Simulation summary

| Compound | Space group | Case | Theory | Remark | Result | experimental value |
|---|---|---|---|---|---|---|
| YHCl | P4/nmm | - | r²SCAN+rVV10, for the best-conducting or the mean polarisation | - | E_pl of the lowest plasmon mode (best-conducting or average polarization) 2.59 eV | - |
| GaZnCs3O4 | #19 | - | r2SCAN | - | mean atomic volume 21.2 Å^3/atom | - |
| Ga2CoMo2B2 | #65 | - | r2SCAN | - | shear modulus G 103 GPa; Young's modulus 268 GPa | - |
| LaThBeSi3 | Imm2 | - | isotropic Eliashberg theory in PBEsol | - | superconducting T_c within the isotropic approximation to Eliashberg theory 0.0 K | - |
| LuZnAlC2 | P3m1 | - | r²SCAN+rVV10 | - | mean atomic volume 12.2 Å^3/atom | - |
| AgSbI4 | #12 | - | derived from a calculation of effective masses (r²SCAN on HSE06+D3's structure, without spin-orbit coupling) | - | r2SCAN hole effective mass averaged in the layer plane 0.92 m0 | - |
| AuNdAs2 | #67 | - | r²SCAN+rVV10 | 4f moments left out | net magnetic moment μ 0.00 μ_B/atom | - |
| SrMgIn8 | P4/m | wavelength: 633, thickness: 10 | PBEsol | - | CIE 1976 a,b chroma 1; integrated solar absorptance A_sol of an optically flat surface 16 %; VLT of a 10 nm film 15 %; width of the photon-energy range with indefinite permittivity 0.00 eV | - |
| NaLi(NO3)2 | Pc | - | HSE06, on the structure from r²SCAN, of the electrons alone, at long wavelengths | - | n_HSE06 1.520; HSE06 birefringence 0.237 | - |
| AgF | Cmcm | - | HSE06 | - | calculated band gap 1.04 eV | AgF (rocksalt, Fm-3m): band gap = 2.8 eV (indirect) |
| ErOCl | #166 | - | r²SCAN+rVV10 | - | E_exf 13.7 meV/Å² | - |
| Al2SrSe4 | #97 | - | r2SCAN | - | calculated Kane energy at the minimum direct band gap 0.00 eV | - |
| TiCu2Rb2Se4 | #21 | - | r²SCAN+rVV10 | - | volumetric mass density 4.86 g/cm3; energy relative to competing phases -71 meV per atom; cohesive energy 3.97 eV per atom | - |
| GeSb2Se4 | #166 | - | r2SCAN | - | volumetric mass density 5.59 g/cm3; energy relative to competing phases 43 meV per atom; cohesive energy 2.96 eV per atom | - |
| Li5AgAs2 | P-4m2 | - | HSE06 | - | E_f -0.66 eV per atom | - |
| KLaHg2Se4 | P-3m1 | - | DD-r²SCANH with spin-orbit coupling | - | calculated band gap 1.13 eV | - |